Computed values

- CaFe2O4-type La2BaO4, O_i, growth conditions giving the lowest defect formation energy: r2SCAN with HSE06 band edges (remark: further charges may be stable) formation energy with Fermi level in mid gap 0.71 eV
- LiTaO2 in P63/mmc, C on O's site, in the growth that favours it most: r2SCAN with HSE06 band edges formation energy with Fermi level in mid gap 2.22 eV
- yttrium fluoroselenide in P21/m, #11, Cl_Se, site 2e, (x, y, z) = (0.16, 0.25, 0.99), μ limit with the lowest defect E_form: r2SCAN with HSE06 band edges (remark: further charges may be stable) formation energy with Fermi level in mid gap -0.33 eV
- rock-salt barium oxide, K_Ba, growth conditions giving the lowest defect formation energy: r2SCAN with HSE06 band edges (remark: further charges may be stable) formation energy with Fermi level in mid gap -0.66 eV
- delafossite copper scandium oxide in R-3m, #166, Cu_Sc, growth conditions giving the lowest defect formation energy: r2SCAN with HSE06 band edges (remark: further charges may be stable) formation energy with Fermi level in mid gap 0.04 eV
- MgB9N in R-3m, #166, Si_N, growth conditions giving the lowest defect formation energy: r2SCAN with HSE06 band edges (remark: further charges may be stable) formation energy with Fermi level in mid gap 4.04 eV
- Ho3LiGe2O8F2 in C2/c, #15, Mg_Li, growth conditions giving the lowest defect formation energy: r2SCAN with HSE06 band edges formation energy with Fermi level in mid gap -0.28 eV
- Sr2Sn in Pnma, N on Sn's site, in the growth that favours it most: r2SCAN with HSE06 band edges formation energy with Fermi level in mid gap 1.19 eV